Computed values

Within PET-OMat-S (machine-learned potential), trigonal Cd2Hg2SeTe3 [P3m1, trigonal] is found to have a volume of 35.1 Å³ per atom.
tetragonal Ga2AlN3 [I-4m2, tetragonal] (uniaxial [110] strain of +0.8%) was studied in DFT-PBEsol, where its lowest optical phonon at the zone centre (negative if imaginary) equals 173.1 cm⁻¹, its mean lattice thermal conductivity at 300 K equals 112.3 W/(m K), its lattice thermal conductivity across the c axis at 300 K equals 129.3 W/(m K) and its mean lattice thermal conductivity at 300 K with a single isotope of each element equals 122.3 W/(m K).